[PBEsol] monoclinic Ca2N2S (No. 15), pressurized to 4 GPa: density of electronic states g(E) within roughly 0.2 eV on either side of the Fermi level = 0.558 states/eV per atom
[PET-OMat-S (machine-learned potential)] orthorhombic iridium diboride (No. 59), pressurized to 5 GPa: mean atomic volume = 9.4 Å^3/atom
[LDA] Ag2CuAl4 (R3m), -3% biaxial strain in the (0001) plane (remark: doubtful): total energy per atom referenced to zero strain = 16.21 meV/atom
[HSE06+D3] Ga2Te2ClBr (Cm), on the lattice of Al2Te2ClBr: calculated minimum direct band gap = 2.164 eV, hole conductivity effective mass (directional harmonic mean) = 0.416 m_e
[PBEsol] tetragonal CoNi5Cu4 (No. 123), uniaxial [100] strain of -2.4% (remark: doubtful: the average over energy may be far from the value at the Fermi level itself, and can even change the other way): density of electronic states g(E) within roughly 0.2 eV on either side of the Fermi level = 1.068 states/eV per atom
[LDA] rhombohedral SrBi2SnO6 (No. 146): calculated minimum direct band gap = 3.034 eV
[PBEsol] monoclinic Y5S7 (No. 12): density of electronic states g(E) within roughly 0.4 eV on either side of the Fermi level = 0.183 states/eV per atom
[r2SCAN+rVV10] GeSn4S7Se3 (P3m1): D_calc = 4.783 g/cm^3, average distance from each atom to its closest neighbor = 2.577 Å, cell parameter a = 3.666 Å, unit-cell edge length c = 30.09 Å, avg. NN distance at the Ge site (6 neighbors) = 2.537 Å
[vdW-DF-C09] orthorhombic LaZrAgN (No. 63): density of electronic states g(E) within roughly 0.2 eV on either side of the Fermi level = 0.641 states/eV per atom
[PBEsol] orthorhombic Ca2Co2SiN (No. 71), -1% equibiaxial strain in (010): density of electronic states g(E) within roughly 0.2 eV on either side of the Fermi level = 0.512 states/eV per atom, total energy per atom referenced to zero strain = 1.911 meV/atom, half-trace of the in-plane stress tensor (compression negative) = -1.880 GPa
[LDA] triclinic Ba4Hg2AsP3 (No. 1), P1-ordered, unlike-pair fraction 44% (remark: doubtful: it includes the strain energy of another functional's geometry): configurational energy relative to the ordered Cm structure containing 44% unlike pairs = 5.149 meV/atom
[HSE06] YCuSTe (P21/c), +0.75% shear strain between [010] and [100]: calculated energy gap = 1.18 eV